Simulation summary

Calculations on InAg$_2$BaSe$_4$ (I-42m, no. 121) with DFT-LDA yield a density of states within about 0.2 eV of the Fermi energy of 0.338 states/eV per atom. With DFT (PBEsol), we obtain for a neutral scandium antisite on the cobalt site (next to 6 Co, 1 Sc and 7 Ti) in Co$_6$Ti$_5$Sc (Immm, no. 71) (calculated in a cell of 24 atoms) a density of states within about 0.4 eV of the Fermi energy of 1.163 states/eV per atom, a total spin moment per cell of 0.000 μ_B and a largest on-site spin moment of 0.000 μ_B. With r2SCAN meta-GGA, we obtain for a (100) thin film of In$_3$Y$_4$Mg (≈10-Å-thick layer, film plane {110} in the underlying cubic frame, outermost In exchanged for Hg) a density of states within about 0.2 eV of the Fermi energy of 0.788 states/eV per atom. Calculations on cubic perovskite NiKF$_3$ with r2SCAN meta-GGA yield a computed width of the largest electronic gap close to E$_F$ of 3.200 eV and a computed gap between the highest occupied and lowest unoccupied levels of 3.200 eV. Measurements on it find a band gap of 6.2 eV (cubic perovskite, approximate value).